| crystal | symmetry | case | functional | result |
|---|---|---|---|---|
| Nb2RhGa | Pmmm | (110) surface, 6.9 Å film | PW91 | WF 4.7 eV |
| GeSi2N4 | P21/m | neutral N vacancy (site 3 of 4), 28-atom cell, from the pure elements | PET-OMat-S (machine-learned potential) | formation enthalpy 4.8 eV |